{"formula": "TiCoSi", "sg": "Pnma", "case": "isolated Fe solute atom", "xc": "r2SCAN", "remark": "it replaces Co", "dissolution enthalpy under solute-saturated conditions [eV]": 0.26, "change in volume on solute incorporation [Å³ per solute atom]": 0.3, "μ_solute [μB]": -1.1}
{"formula": "Pr(HF)(BF4)2F", "sg": "P21/m", "case": "H migration by the interstitial mechanism, charge: 1, path: the easiest", "xc": "r2SCAN on a learned potential's paths", "migration energy [eV]": 0.20}
{"formula": "NbPt₂ (011) surface", "sg": "Immm", "case": "Pt-terminated, with Nb beneath", "xc": "r2SCAN", "workfunction [eV]": 5.22}
{"formula": "Sb₃SeI₇", "sg": "P3m1", "xc": "r2SCAN+rVV10", "single-layer thickness (outermost atoms, center to center) [angstrom]": 3.73, "lattice strain on going from bulk to free-standing monolayer [%]": -0.2, "centre-to-centre layer separation in the crystal [angstrom]": 6.87, "nearest atom-pair distance across the interlayer gap [angstrom]": 4.07}
{"formula": "Sr3Te2S", "sg": "I4/mmm", "case": "interstitial H, in the growth that favours it most", "xc": "r2SCAN+rVV10 with HSE06 band edges", "formation energy (E_F = E_g/2) [eV]": 1.64}
{"formula": "Y₅Ge₀.₇₅In₂.₂₅", "sg": "P6₃/mcm", "case": "random mixed crystal", "xc": "r2SCAN", "mixing enthalpy ΔH_mix [meV/atom]": 3.6, "regular-solution interaction parameter [eV per shared site]": 0.052, "crystal density [g cm⁻³]": 5.55, "excess volume relative to Vegard's law [%]": 0.0}
{"formula": "Si (elemental silicon)", "case": "migration of the B interstitial, diamond-cubic, q=-1", "xc": "CCSD(T) embedded in RPA+", "remark": "HSE06's gap at that k-point is only 0.35 eV in one structure, and the RPA is unsure at small gaps; The program warned of excitonic_instability and gap_may_close; The program warned of embedding_orbital_count_uncertain, excitonic_instability and gap_may_close", "migration energy barrier for 3D percolation [eV]": 0.57}
{"formula": "In₃SbSe₆", "sg": "P2₁/m", "case": "Se vacancy, Wyckoff 2e, x = 0.64, y = 0.25, z = 0.06", "xc": "r2SCAN+rVV10 with HSE06 band edges", "remark": "further charges may be stable; By its imaginary polar vibration the perfect crystal would distort at 0 K, and these numbers are for the undistorted form", "(0/2+) CTL above the VBM [eV]": 0.55, "(0/2+) CTL below the CBM [eV]": 0.59}
{"formula": "HoWB₄", "sg": "Pbam", "case": "neutral Ho vacancy, Ho-rich growth conditions", "xc": "r2SCAN", "formation energy before relaxation [eV]": 6.07}
{"formula": "Sr₂CdZnO₂Se₂", "sg": "P3m1", "case": "neutral Sr vacancy, Wyckoff position 1b at (1/3, 2/3, 0.48), in the Sr-rich limit", "xc": "r2SCAN", "formation energy [eV]": 7.96}
{"formula": "MgZr₃C₂ (0001) surface", "sg": "P6₃/mmc", "case": "Mg-terminated, with Zr beneath", "xc": "r2SCAN", "workfunction [eV]": 4.02}
{"formula": "Sc8As4Se3", "sg": "C2/m", "case": "(001) surface, ending in Sc4As3 over Sc4AsSe3", "xc": "r2SCAN", "workfunction [eV]": 3.48}